Computed values

* Rh<sub>2</sub>O<sub>3</sub> (P3m1): r2SCAN meta-GGA volume 11.9 Å³ per atom
* NiF3 (R-3): r2SCANh calculated band gap 1.93 eV
* PdBa<sub>2</sub>O<sub>2</sub>F<sub>2</sub> (I4/mmm): r2SCAN meta-GGA density 6.18 g/cm³, cohesive energy 5.00 eV/atom, states at Fermi level 0.36 per eV per atom
* AlCuLi<sub>4</sub>S<sub>4</sub> (I-42m): DFT (PBE) formation energy -1.06 eV per atom
* Ba3Zr2O7 (I4/mmm): the RPA on formation and cohesion (on PBEsol's orbitals) cohesive energy by the RPA 6.28 eV per atom
* MgTiB<sub>2</sub>O<sub>6</sub> (R-3): HSE06 hybrid DFT calculated least direct gap 4.77 eV, density 3.47 g/cm³
* LiMnCl3 (C2/m): HSE06 hybrid DFT narrowing of the HSE06 gap on aligning the spins 0.46 eV, HSE06 gap with parallel spins 4.68 eV
* Mn<sub>3</sub>BeO<sub>4</sub> (P-43m): r2SCAN meta-GGA formation energy -2.11 eV per atom
* NbHf<sub>2</sub>O<sub>5</sub>N (Pc): HSE06 hybrid DFT magnetic moment 0.00 μB per atom
* NaLi2SrH6 (Fm-3m): r2SCAN meta-GGA density 2.09 g/cm³, cohesive energy 2.26 eV/atom, states at Fermi level 0.206 per eV per atom
* TlLi<sub>2</sub>N (Fm-3m): r2SCAN meta-GGA volume 13.6 Å³ per atom
* YTlRb<sub>2</sub>F<sub>6</sub> (Fm-3m): r2SCAN0 formation energy -3.34 eV per atom
* Mn<sub>3</sub>Rb<sub>4</sub>Cl<sub>12</sub> (Im-3m): r2SCAN+U volume 26.8 Å³ per atom
* NiK<sub>4</sub>O<sub>4</sub> (I-4): r2SCAN meta-GGA formation energy -1.19 eV per atom
* Mg<sub>5</sub>Pr<sub>3</sub>Te<sub>8</sub> (P3m1): r2SCAN meta-GGA (remark: 4f moments left out) magnetic moment 0.00 μB per atom
* Mn3Cl5 (P-3m1): r2SCAN+U+rVV10 density 3.14 g/cm³, energy above competing phases 55 meV/atom